PtCu₂Au₂ in Cmmm by r2SCAN meta-GGA => volume per atom 15 Å³ per atom
Cu3TaTeSe2S in Cm by r2SCAN meta-GGA => energy above the convex hull 0.0 meV per atom, cohesive energy of the solid 4.30 eV atom⁻¹, density 6.18 g/cc, formation enthalpy with spin-orbit coupling -0.561 eV atom⁻¹
C4H6Cl4N2Zr in P21/c by r2SCAN+rVV10 => energy above the convex hull 209 meV per atom, cohesive energy of the solid 4.56 eV atom⁻¹, density 2.03 g/cc
PbBiInCl₆ in P3̄1c by r2SCAN+rVV10 => occupation n_6s per Pb atom 2.0, lead 6s band centre (filled states only, valence band top at zero) -6.97 eV, occupation n_6p per Pb atom 1.2, occupation n_6s per Bi atom 2.0, bismuth 6s band centre (filled states only, valence band top at zero) -10.06 eV, occupation n_6p per Bi atom 1.8